DFT results

r²SCAN with HSE06's shift gives amorphous Ta0.5Bi0.38Ti0.12O2.06 (remark: a learned potential made the glass) a calculated optical band gap (Tauc) of 4.12 eV and a n at 633 nm of 2.246.
r²SCAN predicts that amorphous Se0.62Ge0.25Ga0.13 (remark: a learned potential made the glass) has a static relative permittivity of 11.2.